Calculated properties

Mn2RhS6 in C2/m by HSE -> computed gap of one spin 1.80 eV